Computed values

Task: estimate the DFT-PBEsol result for calcium aluminum tin oxide (Ca₆AlSnO₂) (Fm3̄m, cubic) (-1.5% (001) biaxial strain).
Answer: electronic density of states near the Fermi level (within about 0.2 eV) 0.567 states/eV per atom, total energy per atom referenced to zero strain 3.070 meV atom⁻¹ and average in-plane stress (tensile positive) -1.488 GPa

Q: What does DFT (LDA) give for intermetallic Cr₃Sn (Pm3̄n, cubic)?
A: The electronic density of states near the Fermi level (within about 0.2 eV) is 0.899 states/eV per atom, the shear modulus (VRH average) is 91.91 GPa, the VRH Young's modulus is 243.6 GPa, the elastic constant C11 is 354.1 GPa, the elastic constant C12 is 171.4 GPa and the elastic constant C44 is 92.31 GPa.

Q: What does v2-sregTM give for intermetallic Y₃Rh₂CuIn₃ (P6̄2m, hexagonal)?
A: The electronic density of states near the Fermi level (within about 0.2 eV) is 0.572 states/eV per atom.

Task: estimate the optB86b-vdW result for RbSnTe2 (I4/mcm).
Answer: electronic density of states near the Fermi level (within about 0.2 eV) 0.350 states/eV per atom

Task: estimate the optB88-vdW result for intermetallic RuPt (Pm3̄m, cubic) (constrained to the RuAl lattice).
Answer: electronic density of states near the Fermi level (within about 0.2 eV) 1.257 states/eV per atom, mean Fermi velocity ⟨vF⟩ 4.435 10⁵ m/s, elastic constant C11 266.1 GPa, elastic constant C12 488.5 GPa and elastic constant C44 255.0 GPa

Task: estimate the hybrid DFT (HSE06) result for intermetallic V₆PdPt (Pm3̄, cubic).
Answer: electronic density of states near the Fermi level (within about 0.2 eV) 0.940 states/eV per atom

Task: estimate the PBEsol+SOC result for zirconium tantalum niobium antimonide (ZrTaNbSb) (I4/mmm, tetragonal).
Answer: electronic density of states near the Fermi level (within about 0.2 eV) 0.711 states/eV per atom

Task: estimate the DFT-PBEsol result for titanium platinum silicide (Ti₃PtSi₄) (Pm, monoclinic) (+0.75% uniaxial strain parallel to [001]).
Answer: electronic density of states near the Fermi level (within about 0.2 eV) 0.635 states/eV per atom, total energy per atom referenced to zero strain 0.181 meV atom⁻¹ and tension-positive uniaxial stress 0.681 GPa

Task: estimate the DFT (r2SCAN) result for intermetallic NiAl₅ (P3̄m1, trigonal).
Answer: electronic density of states near the Fermi level (within about 0.2 eV) 0.368 states/eV per atom, shear modulus (VRH average) 44.78 GPa, VRH Young's modulus 117.9 GPa, elastic constant C11 164.3 GPa, elastic constant C12 83.47 GPa and elastic constant C13 68.57 GPa

Q: What does r²SCAN+rVV10 give for intermetallic Nb₂CoCu (I4/mmm, tetragonal)?
A: The electronic density of states near the Fermi level (within about 0.2 eV) is 0.840 states/eV per atom.

Task: estimate the TPSS result for D022 vanadium trialuminide.
Answer: electronic density of states near the Fermi level (within about 0.2 eV) 0.238 states/eV per atom and mean Fermi velocity ⟨vF⟩ 1.986 10⁵ m/s

Q: What does SCAN give for As2 Lu3 Se1 (P3̄m1, trigonal)?
A: The electronic density of states near the Fermi level (within about 0.2 eV) is 0.227 states/eV per atom.

Task: estimate the LDA+SOC result for chromium germanide (Cr₃Ge) (Fm3̄m, cubic).
Answer: electronic density of states near the Fermi level (within about 0.2 eV) 1.123 states/eV per atom and highest spin moment of any atom 0.000 μ_B

Task: estimate the AM05 result for intermetallic Ni₃Ga (I4/mmm, tetragonal) (+1.5% uniaxial strain parallel to [110]) (remark: doubtful: the average over energy may be far from the value at the Fermi level itself, and can even change the other way).
Answer: electronic density of states near the Fermi level (within about 0.2 eV) 1.214 states/eV per atom

Q: What does DFT-PBEsol give for nickel zinc arsenide (NiZnAs) (F4̄3m, cubic)?
A: The electronic density of states near the Fermi level (within about 0.2 eV) is 0.399 states/eV per atom and the mean Fermi velocity ⟨vF⟩ is 7.192 10⁵ m/s.

Q: What does MGGAC give for molybdenum vanadium telluride (Mo₂VTe₆) (C2/m, monoclinic)?
A: The electronic density of states near the Fermi level (within about 0.2 eV) is 0.368 states/eV per atom, the spin polarization near the Fermi level is 23.66 % and the highest spin moment of any atom is 1.879 μ_B.